At the r²SCAN level, a ThCo<sub>2</sub>Ge<sub>2</sub>(105) slab (space group I4/mmm) shows a work function of 3.78 eV. At the r²SCAN level, a TaPt<sub>2</sub>(001) slab (space group Immm) shows a work function of 5.24 eV. At the GGA-PBEsol level, the (211) surface plane of CaB<sub>6</sub> (calcium boride) (space group Pm-3m) shows a work function of 4.20 eV. Experimentally, CaB6 (Pm-3m) has a work function of 2.86 eV (thermionic emitter). According to r²SCAN, a Ca<sub>2</sub>Ni<sub>2</sub>Cu(011) slab (space group Immm) (no spin) has a work function of 2.79 eV. At the r²SCAN level, a Mo<sub>2</sub>Fe<sub>3</sub>Si(11-20) slab (space group P6<sub>3</sub>/mmc) shows a work function of 4.14 eV. At the r²SCAN level, the (112) surface of ZrNbPd6 (space group P4/mmm) shows a work function of 4.65 eV. At the r²SCAN level, a Hf<sub>2</sub>NbAl(001) slab (space group Cmcm) shows a work function of 4.31 eV. At the r²SCAN level, a TiVCu(110) slab (space group P4/nmm) shows a work function of 4.25 eV. According to r²SCAN, the (011) surface of RbHf2Se6 (space group Immm) has a work function of 5.42 eV. At the r²SCAN level, a Sc<sub>2</sub>CoGe<sub>2</sub>(001) slab (space group C2/m) shows a work function of 3.76 eV. According to r²SCAN, a TiV<sub>2</sub>C(023) slab (space group Cmcm) has a work function of 4.40 eV. At the r²SCAN level, the (10-14) surface of HfTaC2 (space group R-3m) shows a work function of 3.46 eV. According to rev-vdW-DF2, a NbSe<sub>5</sub>(20-1) slab (space group C2/m) has a work function of 4.94 eV. At the r²SCAN level, a Nb<sub>6</sub>OsAl(321) slab (space group Pm-3) shows a work function of 3.87 eV. According to r²SCAN, a MgZnGa(31-1) slab (space group C2/m) has a work function of 3.98 eV. At the r²SCAN level, the (210) surface of CsCl-type RhIn (space group Pm-3m) shows a work function of 4.37 eV.